Computed values

| formula | theory | remark | minimum thermal conductivity κ_min at 300 K from the Cahill model [W/(m·K)] | Cahill–Pohl κ_min(T → ∞) [W/(m·K)] | longitudinal acoustic velocity [km/s] | transverse elastic wave velocity [km/s] |
|---|---|---|---|---|---|---|
| amorphous Ge42Te29Se22As7 | r2SCAN+rVV10 | a learned potential made the glass; its conductivities tend to be high | 0.31 | 0.31 | 2.56 | 1.39 |